Computed values

crystal & method & remark & Cahill-Pohl minimum thermal conductivity at 300 K [W/(m K)] & Cahill-Pohl minimum thermal conductivity at high temperature [W/(m K)] & longitudinal speed of sound [km/s] & transverse speed of sound [km/s] \\
\hline
amorphous Ti–Hf–O (20.3 at.% Ti, 13 at.% Hf and 66.7 at.% O) & r²SCAN+rVV10 & a learned potential made the glass & 1.1 & 1.2 & 5.48 & 2.88 \\
amorphous Zr–Hf–La–Mg–O (13.1 at.% Zr, 9.5 at.% Hf, 9.5 at.% La, 4.4 at.% Mg and 63.6 at.% O) & r²SCAN+rVV10 & a learned potential made the glass & 0.91 & 1.0 & 5.07 & 2.63 \\
amorphous GeTeSe (atomic ratio Ge:Te:Se = 23:35:42) & r²SCAN+rVV10 & a learned potential made the glass; its conductivities tend to be high & 0.25 & 0.25 & 2.21 & 1.21 \\
amorphous Hf–La–Zr–O (16.4 at.% Hf, 13.9 at.% La, 5.3 at.% Zr and 64.3 at.% O) & r²SCAN+rVV10 & a learned potential made the glass & 0.83 & 0.92 & 4.78 & 2.40 \\
amorphous Ta–Si–La–O (23.6 at.% Ta, 3.6 at.% Si, 2.7 at.% La and 70.1 at.% O) & r²SCAN+rVV10 & a learned potential made the glass & 0.74 & 0.79 & 3.92 & 2.25 \\
amorphous Nb–Ti–Hf–Zr–O (18.2 at.% Nb, 5.8 at.% Ti, 3.9 at.% Hf, 2.4 at.% Zr and 69.7 at.% O) & r²SCAN+rVV10 & a learned potential made the glass & 0.93 & 1.0 & 5.02 & 2.73 \\
amorphous In–Sn–Zr–O (17 at.% In, 10.8 at.% Sn, 8.3 at.% Zr and 63.8 at.% O) & r²SCAN+rVV10 & a learned potential made the glass & 0.94 & 1.1 & 5.19 & 2.62 \\
amorphous Ge41S59 & r²SCAN+rVV10 & a learned potential made the glass; its conductivities tend to be high & 0.41 & 0.42 & 3.07 & 1.74 \\
amorphous Al–Mg–O–N (30.4 at.% Al, 14.3 at.% Mg, 45.9 at.% O and 9.4 at.% N) & r²SCAN+rVV10 & a learned potential made the glass & 1.4 & 1.8 & 7.90 & 4.38 \\
a-Se$_{56}$As$_{21}$In$_{17}$S$_{6}$ & r²SCAN+rVV10 & a learned potential made the glass; its conductivities tend to be high & 0.31 & 0.31 & 2.51 & 1.34 \\
amorphous La$_2$Si$_2$O$_7$ & r²SCAN+rVV10 & a learned potential made the glass & 0.83 & 0.91 & 4.80 & 2.44 \\
amorphous Si31Se64Te5 & r²SCAN+rVV10 & a learned potential made the glass; its conductivities tend to be high & 0.24 & 0.24 & 2.09 & 1.18 \\
amorphous AsSe (atomic ratio As:Se = 24:76) & r²SCAN+rVV10 & a learned potential made the glass; its conductivities tend to be high & 0.24 & 0.24 & 2.04 & 1.06 \\
amorphous Ga–In–Zn–O (16.1 at.% Ga, 14.4 at.% In, 11.9 at.% Zn and 57.6 at.% O) & r²SCAN+rVV10 & a learned potential made the glass & 0.92 & 1.0 & 4.95 & 2.53 \\
amorphous Si–La–P–O (17.5 at.% Si, 13.6 at.% La, 3.8 at.% P and 65 at.% O) & r²SCAN+rVV10 & a learned potential made the glass & 0.86 & 0.95 & 4.79 & 2.60 \\
amorphous GeSbSe (atomic ratio Ge:Sb:Se = 28:39:33) & r²SCAN+rVV10 & a learned potential made the glass; its conductivities tend to be high & 0.34 & 0.35 & 2.76 & 1.55 \\